compound, space group, case, functional, remark, isotropic ⁹¹Zr hyperfine coupling a [MHz]
baddeleyite (zirconia), -, "pair made of tantalum incorporated on the zirconium sublattice and germanium incorporated on the zirconium sublattice (TaZr–GeZr), charge 0, spin 1/2, about C1 symmetry, nucleus: Zr with 7 O at 2.05 to 2.28 Å, 3.65 Å from the atom with the most spin", PBEsol on HSE06 geometries, hardly checked against measurements for such a metal; this charge is never the stable one; the isotropic part is numerically unsure by about 3 MHz; the isotropic part lacks core polarization, -5.90
ordered Hf0.5Zr0.5O2, Pc, "pair made of a hafnium-site vacancy and tungsten incorporated on the hafnium sublattice (VHf–WHf), polar orthorhombic phase, Hf and Zr in alternate (001) planes, charge -3, spin 1/2, about C1 symmetry, nucleus: Zr with 7 O at 1.94 to 2.46 Å, 3.87 Å from the atom with the most spin", HSE06, hardly checked against measurements for such a metal; the isotropic part is numerically unsure by about 3 MHz; the isotropic part lacks core polarization, -5.73